Calculated properties

## cubic perovskite CsHgF3
r2SCAN results
largest phonon frequency in the Brillouin zone: 443 cm^-1
highest zone-center longitudinal optical phonon frequency: 412 cm^-1
average phonon frequency: 137 cm^-1
Debye temperature from the mean phonon frequency: 264 K
largest gap in the vibrational density of states (VDOS): 19 cm^-1
ZPE: 25.6 meV per atom

## Ga2CrMoO6 in C2/c
r2SCAN+U results
largest phonon frequency in the Brillouin zone: 769 cm^-1
highest zone-center longitudinal optical phonon frequency: 767 cm^-1
average phonon frequency: 396 cm^-1
Debye temperature from the mean phonon frequency: 759 K
largest gap in the vibrational density of states (VDOS): 16 cm^-1
ZPE: 73.6 meV per atom

## chalcopyrite CuAlSe2
r2SCAN results
largest phonon frequency in the Brillouin zone: 388 cm^-1
highest zone-center longitudinal optical phonon frequency: 388 cm^-1
average phonon frequency: 187 cm^-1
Debye temperature from the mean phonon frequency: 359 K
largest gap in the vibrational density of states (VDOS): 119 cm^-1
ZPE: 34.8 meV per atom

## CsNaTiO3 in Cmcm
r2SCAN results
largest phonon frequency in the Brillouin zone: 847 cm^-1
highest zone-center longitudinal optical phonon frequency: 847 cm^-1
average phonon frequency: 301 cm^-1
Debye temperature from the mean phonon frequency: 578 K
largest gap in the vibrational density of states (VDOS): 111 cm^-1
ZPE: 56.0 meV per atom

## RbSmS2 in R-3m
r2SCAN+rVV10 results
largest phonon frequency in the Brillouin zone: 289 cm^-1
highest zone-center longitudinal optical phonon frequency: 289 cm^-1
average phonon frequency: 156 cm^-1
Debye temperature from the mean phonon frequency: 298 K
largest gap in the vibrational density of states (VDOS): 24 cm^-1
ZPE: 28.9 meV per atom

## RbNH2SO3 in Pbca
r2SCAN results
largest phonon frequency in the Brillouin zone: 3448 cm^-1
highest zone-center longitudinal optical phonon frequency: 3448 cm^-1
average phonon frequency: 783 cm^-1
Debye temperature from the mean phonon frequency: 1501 K
largest gap in the vibrational density of states (VDOS): 1731 cm^-1
ZPE: 145.6 meV per atom

## Rb2GeF6 in P-3m1
r2SCAN results
largest phonon frequency in the Brillouin zone: 634 cm^-1
highest zone-center longitudinal optical phonon frequency: 634 cm^-1
average phonon frequency: 260 cm^-1
Debye temperature from the mean phonon frequency: 499 K
largest gap in the vibrational density of states (VDOS): 85 cm^-1
ZPE: 48.4 meV per atom

## CdBeS2 in I-42d
r2SCAN results
largest phonon frequency in the Brillouin zone: 575 cm^-1
highest zone-center longitudinal optical phonon frequency: 575 cm^-1
average phonon frequency: 278 cm^-1
Debye temperature from the mean phonon frequency: 533 K
largest gap in the vibrational density of states (VDOS): 125 cm^-1
ZPE: 51.7 meV per atom